Calculated properties

HSE06 ΔSCF on r²SCAN geometries gives an Al atom occupying a Zn lattice site next to interstitial O in monoclinic IGZO in P2/m, monoclinic (Ga and Zn ordered in rows, charge +1, on the O site with 2 Ga at 1.89 to 1.90 Å and 2 Zn at 1.99 to 2.34 Å, atom: O with 1 O at 1.46 Å, 1 Ga at 1.87 Å and 1 Al at 1.91 Å, part of the defect) (remark: such values missed their lab check) an O 1s XPS chemical shift vs. the mean of all oxygen sites in the defect-free crystal of 3.05 eV.